Relaxed structures from a DFT study of an ordered monolayer of the sulfonic acid C18H38O3S (R-SO3H → RSO3* + H*, R = octadecyl, H* on a surface anion) on bare hexagonal La2O3(0001)

They can include metastable forms, forms that only their symmetry keeps from distorting, and reference structures, such as a clean host or a free molecule. Many lattices were held, and may come from another functional. Learned potentials proposed many of the starting structures, and made any amorphous part.

A slab (36 C, 76 H, 16 La, 30 O and 2 S atoms), relaxed in rev-vdW-DF2 with the first 20 atoms held:
160
Lattice="-7.8573 0 0 0 -6.8046 0 0 0 54" pbc="T T F"
O -5.894 -5.671 1
O -1.966 -5.671 1
O -3.93 -2.268 1
O -0.001 -2.268 1
La -3.93 -4.537 1.603
La -0.001 -4.537 1.603
La -5.894 -1.135 1.603
La -1.965 -1.135 1.603
O -5.895 -3.402 3.106
O -1.966 -3.402 3.106
O -3.931 0 3.106
O -0.002 0 3.106
La -5.898 -5.674 4.585
La -1.969 -5.674 4.585
La -3.933 -2.271 4.585
La -0.005 -2.271 4.585
O -3.933 -4.539 5.241
O -0.004 -4.539 5.241
O -5.897 -1.137 5.241
O -1.969 -1.137 5.241
O -5.838 -5.624 7.017
O -0.065 -2.222 7.017
O -2.005 -5.729 7.137
O -3.896 -2.326 7.138
La -7.833 -4.516 7.696
La -5.927 -1.113 7.696
La -3.929 -4.57 7.758
La -1.972 -1.166 7.759
O -7.6 -6.565 9.327
O -1.435 -3.652 9.341
O -6.156 -3.166 9.328
O -4.461 -0.251 9.337
O -3.871 -4.479 10.311
O -2.022 -1.074 10.319
La -5.873 -5.602 10.689
La -0.026 -2.207 10.691
La -1.891 -5.586 10.765
La -4.011 -2.181 10.757
O -7.819 -4.436 11.717
O -5.944 -1.02 11.716
H -7.835 -4.391 12.693
O -5.153 -3.433 12.741
H -5.923 -0.973 12.692
O -0.803 -0.002 12.815
O -3.01 -4.541 13.204
O -2.925 -1.182 13.176
O -0.769 -2.368 13.333
O -5.139 -5.773 13.362
S -4.448 -4.481 13.523
S -1.496 -1.1 13.531
H -4.299 -1.903 14.815
H -1.766 -5.405 14.955
H -5.995 -2.337 15.041
H -0.061 -5.798 15.167
C -4.632 -3.996 15.257
C -1.372 -0.701 15.295
C -4.976 -2.517 15.432
C -1.074 -6.028 15.546
H -5.419 -4.652 15.662
H -3.678 -4.256 15.745
H -0.577 -1.355 15.688
H -2.33 -1.011 15.742
H -4.403 -0.026 16.446
H -1.655 -3.587 16.675
H -6.122 -0.309 16.728
H -7.792 -3.89 16.92
C -4.886 -2.084 16.896
C -1.175 -5.666 17.03
C -5.111 -0.583 17.09
C -0.942 -4.176 17.286
H -3.885 -2.35 17.296
H -2.177 -5.946 17.412
H -5.612 -2.651 17.51
H -0.451 -6.261 17.62
H -4.312 -4.917 18.152
H -6.057 -5.096 18.381
H -1.715 -1.742 18.434
C -4.945 -0.144 18.546
H -7.824 -1.936 18.619
C -5.074 -5.441 18.761
C -1.085 -3.788 18.758
H -3.954 -0.478 18.915
C -0.943 -2.287 19.013
H -2.073 -4.126 19.13
H -5.69 -0.67 19.175
H -0.334 -4.337 19.359
H -4.228 -3.008 19.855
H -5.979 -3.144 20.048
H -1.752 -6.686 20.189
C -4.923 -5.025 20.225
H -7.854 -0.031 20.331
C -5.014 -3.516 20.448
C -1.059 -1.911 20.491
H -3.95 -5.394 20.61
C -0.953 -0.408 20.748
H -5.697 -5.534 20.832
H -2.025 -2.282 20.888
H -0.275 -2.44 21.067
H -4.171 -1.094 21.559
H -5.926 -1.219 21.721
H -1.755 -4.82 21.932
C -4.887 -3.107 21.915
H -7.855 -4.952 22.058
C -4.971 -1.597 22.138
C -1.04 -0.037 22.229
H -3.926 -3.484 22.32
C -0.946 -5.338 22.485
H -5.678 -3.61 22.506
H -1.991 -0.422 22.649
H -0.235 -0.557 22.786
H -4.135 -5.986 23.266
H -5.893 -6.099 23.406
C -4.869 -1.191 23.608
H -1.747 -2.946 23.662
C -4.945 -6.485 23.833
H -7.847 -3.07 23.786
C -1.023 -4.964 23.965
H -3.918 -1.577 24.029
C -0.935 -3.458 24.215
H -5.674 -1.689 24.183
H -1.969 -5.352 24.393
H -0.212 -5.477 24.518
H -4.121 -4.076 24.976
H -5.88 -4.189 25.11
C -4.856 -6.087 25.306
H -1.741 -1.064 25.389
C -4.934 -4.578 25.538
H -7.84 -1.185 25.518
H -3.911 -6.476 25.734
C -1.013 -3.081 25.695
H -5.668 -6.587 25.87
C -0.929 -1.575 25.944
H -1.958 -3.471 26.122
H -0.201 -3.592 26.247
H -4.107 -2.176 26.693
H -5.866 -2.284 26.817
C -4.849 -4.185 27.014
H -1.774 -5.996 27.132
H -0.013 -6.09 27.221
C -4.924 -2.677 27.25
H -3.905 -4.576 27.443
C -1.011 -1.196 27.423
H -5.663 -4.686 27.574
C -0.943 -6.495 27.67
H -1.95 -1.596 27.852
H -0.192 -1.697 27.976
H -4.09 -0.261 28.425
H -5.858 -0.362 28.548
C -4.847 -2.286 28.726
H -1.772 -4.093 28.88
C -4.916 -0.775 28.944
H 0 -4.182 28.969
C -0.997 -6.115 29.15
H -3.909 -2.683 29.159
H -5.667 -2.782 29.278
C -0.933 -4.606 29.379
H -1.925 -6.52 29.595
H -0.163 -6.609 29.683
H -4.857 -0.512 30.012
H -0.974 -4.352 30.45

A slab (36 C, 76 H, 20 La, 36 O and 2 S atoms), relaxed in rev-vdW-DF2 with the first 25 atoms held:
170
Lattice="-9.8216 3.4023 0 0 -6.8046 0 0 0 54" pbc="T T F"
O -1.966 -5.671 1
O -7.859 -2.269 1
O -3.93 -2.269 1
O -0.001 -2.269 1
O -5.894 1.134 1
La -3.93 -4.537 1.603
La -0.001 -4.537 1.603
La -5.894 -1.135 1.603
La -1.965 -1.135 1.603
La -7.858 2.267 1.603
O -5.895 -3.402 3.106
O -1.966 -3.402 3.106
O -7.859 0 3.106
O -3.931 0 3.106
O -0.002 0 3.106
La -1.969 -5.674 4.585
La -7.862 -2.271 4.585
La -3.933 -2.271 4.585
La -0.005 -2.271 4.585
La -5.898 1.131 4.585
O -3.933 -4.539 5.241
O -0.004 -4.539 5.241
O -5.897 -1.137 5.241
O -1.968 -1.137 5.241
O -7.861 2.265 5.241
O -0.012 -2.311 7.004
O -5.885 1.09 6.998
O -1.901 -5.652 7.071
O -4.013 -2.247 7.076
O -7.85 -2.231 7.169
La -3.935 -4.548 7.673
La -1.978 -1.146 7.667
La -7.855 2.239 7.705
La -9.793 -1.098 7.766
La -5.927 -1.086 7.787
O -7.816 0.422 9.157
O -5.619 -3.791 9.326
O -2.235 -3.373 9.298
O -0.315 -0.45 9.319
O -3.684 0.05 9.296
O -9.703 -1.28 10.324
La -1.932 -5.695 10.592
La -3.955 -2.321 10.607
O -5.981 -1.244 10.59
La -9.758 1.089 10.709
La -5.995 1.11 10.764
La -7.879 -2.332 11.256
O -7.882 2.247 11.457
O -3.959 -4.582 11.681
O -1.951 -1.082 11.686
H -3.83 -4.483 12.645
H -2.231 -1.203 12.615
O -1.447 -3.928 12.696
O -8.853 -0.198 12.93
O -4.192 -1.887 13.19
O -0.013 -5.807 13.347
O -5.569 0.152 13.305
S -0.217 -4.349 13.416
O -6.613 -2.082 13.526
S -5.416 -1.245 13.74
H -1.274 -1.992 14.356
C -0.48 -3.85 15.111
H -9.511 1.575 15.118
C -0.666 -2.333 15.211
H -1.383 -4.396 15.429
H -6.842 1.177 15.37
C -5.133 -1.235 15.507
H -4.206 -0.658 15.648
H -4.929 -2.293 15.748
H -9.441 -0.819 15.691
H -2.086 -0.057 15.659
H -7.217 -1.187 16.044
C -6.28 -0.688 16.349
C -6.455 0.834 16.345
H -2.366 -2.431 16.535
C -1.385 -1.92 16.496
H -5.465 1.317 16.47
C -1.601 -0.41 16.592
H -0.621 0.103 16.624
H -8.009 -3.617 16.68
H -3.172 -4.96 16.936
H -0.825 -2.272 17.385
H -6.09 -1.015 17.389
H -8.366 0.793 17.365
C -7.376 1.275 17.484
C -7.564 -4.019 17.612
H -6.572 -3.534 17.709
H -3.411 -0.542 17.775
C -2.445 -0.001 17.8
C -2.712 -5.304 17.885
H -1.751 -4.762 17.971
H -9.098 -1.722 18.071
H -4.274 -3.022 18.222
H -6.974 0.885 18.442
H -1.945 -0.338 18.729
H -9.415 2.658 18.727
C -8.433 -3.644 18.815
H -4.599 1.383 18.939
C -3.622 -4.913 19.049
C -8.65 -2.142 18.994
H -7.671 -1.638 19.109
C -3.843 -3.405 19.169
H -2.865 -2.898 19.282
H -0.375 -3.282 19.427
H -5.354 -1.094 19.54
H -7.973 2.748 19.736
H -3.19 -5.294 19.996
H -0.696 -5.703 20.082
H -5.741 -3.501 20.207
C -9.539 -1.794 20.188
C -4.753 -3.016 20.333
C -9.762 -0.291 20.359
C -4.943 -1.508 20.483
H -8.784 0.215 20.482
H -3.957 -1.023 20.615
H -1.505 -1.43 20.757
H -6.483 0.79 20.846
H -9.089 -2.207 21.113
H -4.337 -3.426 21.275
H -1.826 -3.845 21.414
C -0.849 -3.338 21.536
H -6.844 -1.615 21.513
C -5.86 -1.123 21.643
C -1.071 -1.834 21.694
H -0.093 -1.328 21.812
C -6.062 0.384 21.788
H -5.08 0.878 21.913
H -2.641 0.432 22.075
H -7.609 -4.13 22.163
H -0.415 -3.746 22.471
H -5.445 -1.53 22.587
H -2.955 -1.977 22.751
H -7.956 0.266 22.829
C -1.979 -1.468 22.868
C -2.201 0.036 23.013
C -6.975 0.762 22.955
H -1.223 -6.262 23.12
C -7.183 2.269 23.103
H -6.202 -4.038 23.226
H -3.747 -4.486 23.386
H -8.722 -2.241 23.497
H -1.544 -1.866 23.807
H -6.553 0.356 23.896
H -4.084 -0.079 24.08
H -9.076 2.149 24.147
C -3.1 0.418 24.19
C -3.302 -4.878 24.323
C -8.093 2.643 24.274
H -2.316 -4.384 24.415
C -8.3 -2.656 24.434
H -7.319 -2.16 24.566
H -4.822 -2.591 24.658
H -9.786 -0.317 24.864
H -2.666 0.021 25.128
H -7.67 2.23 25.211
H -5.167 -4.968 25.422
H -0.38 -6.166 25.453
C -4.181 -4.47 25.505
C -4.383 -2.958 25.605
C -9.214 -2.29 25.604
H -3.395 -2.466 25.687
C -9.382 -0.781 25.78
H -8.413 -0.298 25.991
H -3.73 -4.844 26.445
H -8.807 -2.729 26.534
H -0.245 -3.942 26.608
H -6.263 -2.999 26.711
C -5.266 -2.534 26.777
H -5.407 -1.441 26.803
H -4.823 -2.837 27.739

A slab (36 C, 76 H, 20 La, 36 O and 2 S atoms), relaxed in rev-vdW-DF2 with the first 25 atoms held:
170
Lattice="-9.8216 3.4023 0 0 -6.8046 0 0 0 54" pbc="T T F"
O -1.966 -5.671 1
O -7.859 -2.269 1
O -3.93 -2.269 1
O -0.001 -2.269 1
O -5.894 1.134 1
La -3.93 -4.537 1.603
La -0.001 -4.537 1.603
La -5.894 -1.135 1.603
La -1.965 -1.135 1.603
La -7.858 2.267 1.603
O -5.895 -3.402 3.106
O -1.966 -3.402 3.106
O -7.859 0 3.106
O -3.931 0 3.106
O -0.002 0 3.106
La -1.969 -5.674 4.585
La -7.862 -2.271 4.585
La -3.933 -2.271 4.585
La -0.005 -2.271 4.585
La -5.898 1.131 4.585
O -3.933 -4.539 5.241
O -0.004 -4.539 5.241
O -5.897 -1.137 5.241
O -1.968 -1.137 5.241
O -7.861 2.265 5.241
O -0.082 -2.33 7.009
O -5.853 1.081 6.984
O -1.921 -5.649 7.075
O -3.962 -2.212 7.073
O -7.856 -2.221 7.15
La -3.943 -4.521 7.702
La -5.898 -1.101 7.736
La -1.965 -1.118 7.705
La -7.876 2.208 7.677
La -9.809 -1.116 7.754
O -7.818 0.283 9.167
O -9.716 3.022 9.238
O -6.064 -3.809 9.253
O -2.256 -3.267 9.324
O -3.759 0.354 9.286
O -5.802 -1.281 10.443
O -9.764 -1.229 10.407
La -7.811 -2.382 10.612
La -5.952 1.025 10.606
La -0.08 -2.296 10.714
La -1.983 -5.664 10.754
La -3.776 -2.273 10.904
O -1.949 -1.012 11.372
O -4.123 -4.627 11.73
O -7.895 2.226 11.702
O -1.765 -3.639 12.464
H -4.109 -4.599 12.706
H -7.873 2.119 12.674
O -7.135 -1.967 13.071
O -9.339 0.227 13.243
O -6.008 0.227 13.16
O -4.688 -1.846 13.303
S -0.732 -3.974 13.5
O -0.541 -5.421 13.584
S -5.989 -1.188 13.584
H -2.142 -1.551 14.143
C -1.436 -3.393 15.033
H -2.4 -3.923 15.119
C -1.618 -1.879 15.059
H -0.633 -1.381 15.05
H -7.669 1.378 15.107
C -6.106 -1.221 15.366
H -3.169 0.38 15.436
H -8.244 -0.958 15.481
H -6.05 -2.297 15.606
H -5.179 -0.741 15.712
H -0.772 -3.757 15.836
C -7.341 -0.584 15.995
C -7.359 0.95 16.076
H -3.393 -1.987 16.28
C -2.422 -1.459 16.289
H -6.336 1.326 16.274
H -8.826 -3.431 16.41
C -2.66 0.047 16.364
H -1.687 0.573 16.372
H -4.197 -4.492 16.731
H -7.387 -0.982 17.025
H -9.3 0.988 17.041
H -1.907 -1.795 17.211
C -8.293 1.422 17.196
C -8.427 -3.867 17.347
H -7.422 -3.423 17.491
H -4.454 -0.077 17.58
C -3.484 0.457 17.585
C -3.74 -4.845 17.678
H -0.098 -4.939 17.784
H -2.774 -4.311 17.765
H -5.26 -2.55 18.027
H -7.937 0.997 18.157
H -0.498 -0.551 18.396
C -9.328 -3.481 18.527
H -2.971 0.115 18.505
C -9.511 -1.975 18.716
H -5.627 1.852 18.731
C -4.644 -4.455 18.845
H -8.523 -1.498 18.865
C -4.846 -2.948 18.975
H -1.201 -3.079 19.108
H -3.862 -2.455 19.101
H -6.35 -0.629 19.332
H -8.912 2.888 19.458
H -1.588 -5.489 19.757
H -4.217 -4.85 19.788
C -0.601 -5.006 19.888
C -0.791 -3.498 20.049
H -6.753 -3.033 19.996
C -5.763 -2.554 20.13
H -9.626 0.389 20.186
C -5.942 -1.044 20.276
H -2.312 -1.193 20.419
H -4.952 -0.568 20.409
H -7.445 1.277 20.662
H -0.184 -5.427 20.825
H -2.696 -3.601 21.074
H -5.358 -2.967 21.076
C -1.71 -3.116 21.21
H -7.847 -1.129 21.303
C -1.904 -1.607 21.363
C -6.855 -0.655 21.438
H -0.918 -1.121 21.501
C -7.03 0.854 21.599
H -3.441 0.695 21.737
H -6.039 1.329 21.728
H -8.533 -3.64 22.002
H -1.301 -3.53 22.153
H -3.81 -1.714 22.384
H -6.448 -1.078 22.378
C -2.826 -1.226 22.522
H -8.924 0.754 22.64
C -3.022 0.282 22.676
H -2.035 -6.036 22.802
C -7.934 1.233 22.771
C -8.12 2.741 22.939
H -4.546 -4.218 23.066
H -7.132 -3.583 23.074
H -9.633 -1.758 23.349
H -2.417 -1.639 23.465
H -4.919 0.188 23.721
H -7.518 0.808 23.706
C -3.928 0.667 23.847
C -4.106 -4.628 23.996
H -0.199 -0.774 23.967
H -3.112 -4.151 24.091
C -9.033 3.11 24.108
C -9.228 -2.189 24.286
H -5.576 -2.312 24.37
H -8.245 -1.703 24.439
H -0.916 -3.264 24.713
H -3.51 0.251 24.785
H -8.621 2.681 25.042
H -5.97 -4.695 25.1
C -4.973 -4.219 25.187
H -1.319 -5.715 25.283
C -5.142 -2.703 25.31
C -0.336 -5.236 25.448
H -4.144 -2.235 25.396
C -0.518 -3.73 25.63
H -9.378 0.164 25.854
H -4.526 -4.615 26.12
H -7.019 -2.724 26.423
H -9.757 -2.275 26.38
H -1.214 -3.499 26.452
C -6.012 -2.28 26.492
H -6.13 -1.185 26.537
H -5.57 -2.609 27.447

A slab (36 C, 76 H, 20 La, 36 O and 2 S atoms), relaxed in rev-vdW-DF2 with the first 25 atoms held:
170
Lattice="-9.8216 3.4023 0 0 -6.8046 0 0 0 54" pbc="T T F"
O -1.966 -5.671 1
O -7.859 -2.269 1
O -3.93 -2.269 1
O -0.001 -2.269 1
O -5.894 1.134 1
La -3.93 -4.537 1.603
La -0.001 -4.537 1.603
La -5.894 -1.135 1.603
La -1.965 -1.135 1.603
La -7.858 2.267 1.603
O -5.895 -3.402 3.106
O -1.966 -3.402 3.106
O -7.859 0 3.106
O -3.931 0 3.106
O -0.002 0 3.106
La -1.969 -5.674 4.585
La -7.862 -2.271 4.585
La -3.933 -2.271 4.585
La -0.005 -2.271 4.585
La -5.898 1.131 4.585
O -3.933 -4.539 5.241
O -0.004 -4.539 5.241
O -5.897 -1.137 5.241
O -1.968 -1.137 5.241
O -7.861 2.265 5.241
O -1.917 -5.72 6.972
O -5.993 1.065 7.017
O -7.821 -2.232 7.085
O -0.013 -2.214 7.059
O -3.932 -2.236 7.199
La -3.952 -4.63 7.682
La -0.029 -4.506 7.728
La -1.946 -1.094 7.709
La -7.861 2.299 7.731
La -5.888 -1.114 7.752
O -3.894 0.248 9.188
O -2.177 -3.922 9.256
O -5.791 -3.799 9.256
O -9.606 -2.976 9.324
O -8.204 0.226 9.435
O -1.778 -1.333 10.209
O -5.87 -1.205 10.434
La -3.869 -2.344 10.463
La -2.033 -5.814 10.631
La -7.901 -2.22 10.812
La -5.973 1.133 10.784
La -9.668 1.178 11.038
O -7.817 2.429 11.498
O -0.202 -4.571 11.727
O -3.933 -4.452 11.706
O -3.38 -0.796 12.487
H -0.212 -4.651 12.701
H -4.029 -4.491 12.678
O -7.665 -0.35 12.706
O -1.064 -0.202 12.976
O -1.799 -2.51 13.295
S -2.196 -1.094 13.347
O -5.678 0.844 13.417
S -6.684 -0.159 13.828
H -8.443 2.267 14.104
H -3.469 1.193 14.247
O -6.142 -1.423 14.311
H -6.97 -4.187 15.009
C -2.731 -0.675 15
H -3.676 -1.232 15.122
C -2.944 0.833 15.145
C -7.916 2.051 15.051
H -1.971 -5.454 15.19
H -8.539 -0.043 15.241
C -7.619 0.561 15.177
H -9.482 -2.463 15.37
H -4.547 -3.769 15.51
H -1.974 -1.077 15.694
H -7.017 0.351 16.078
H -9.727 1.968 16.233
C -8.757 2.502 16.247
C -9 -2.796 16.311
H -4.761 0.64 16.289
H -8.024 -2.275 16.355
C -3.803 1.189 16.358
C -4.08 -4.114 16.453
H -3.119 -3.57 16.538
H -0.722 -3.905 16.73
H -5.648 -1.851 16.827
H -8.26 2.184 17.186
H -3.317 0.839 17.29
H -1.018 -6.321 17.447
C -0.04 -5.807 17.512
H -5.958 -4.256 17.519
C -4.983 -3.743 17.631
C -0.268 -4.304 17.66
C -5.217 -2.238 17.77
H -9.114 -0.389 17.766
H -4.241 -1.727 17.894
H -1.827 -2.037 18.079
H -6.759 0.048 18.178
H -9.388 -2.79 18.438
H -4.544 -4.135 18.57
H -2.135 -4.453 18.748
H -7.109 -2.368 18.816
C -1.158 -3.944 18.85
C -6.126 -1.874 18.945
C -1.381 -2.441 19.01
H -0.404 -1.932 19.121
C -6.333 -0.368 19.112
H -5.351 0.128 19.238
H -2.938 -0.175 19.413
H -7.888 1.911 19.486
H -0.706 -4.348 19.778
H -5.703 -2.289 19.882
H -3.258 -2.588 20.081
C -2.279 -2.081 20.193
H -8.225 -0.498 20.159
C -2.5 -0.578 20.348
C -7.245 0.004 20.282
C -7.459 1.511 20.427
H -1.522 -0.071 20.463
H -6.48 2.013 20.546
H -4.064 -5.113 20.74
H -9.018 -3.011 20.798
H -1.837 -2.486 21.125
H -6.818 -0.399 21.222
H -4.381 -0.721 21.41
C -3.404 -0.213 21.525
H -9.349 1.386 21.477
C -8.37 1.888 21.595
C -3.626 -5.514 21.676
C -8.586 -3.409 21.738
H -2.648 -5.006 21.79
H -7.606 -2.906 21.853
H -0.325 -4.527 22.129
H -5.197 -3.244 22.07
H -2.966 -0.615 22.461
H -7.941 1.49 22.537
H -5.506 1.147 22.739
H -0.651 -0.132 22.792
C -4.529 -5.148 22.853
C -9.492 -3.034 22.911
C -4.754 -3.644 23.004
H -3.776 -3.135 23.112
C -9.706 -1.528 23.063
H -8.725 -1.025 23.171
H -6.312 -1.368 23.416
H -1.439 -2.649 23.472
H -9.062 -3.438 23.848
H -4.091 1.257 23.79
H -1.76 -5.064 24.134
H -6.631 -3.782 24.072
C -0.78 -4.561 24.246
C -5.651 -3.28 24.186
C -5.868 -1.776 24.346
C -1 -3.056 24.404
H -0.022 -2.551 24.522
H -4.889 -1.272 24.458
H -2.541 -0.75 24.833
H -7.41 0.526 24.77
H -5.211 -3.686 25.118
H -0.338 -4.964 25.178
H -7.74 -1.915 25.416
H -2.881 -3.195 25.459
C -6.761 -1.413 25.532
C -1.902 -2.697 25.585
C -2.104 -1.19 25.745
C -6.967 0.094 25.683
H -1.144 -0.678 25.926
H -6.008 0.61 25.855
H -1.467 -3.114 26.512
H -6.317 -1.823 26.459
H -7.635 0.335 26.525
H -2.776 -0.954 26.586
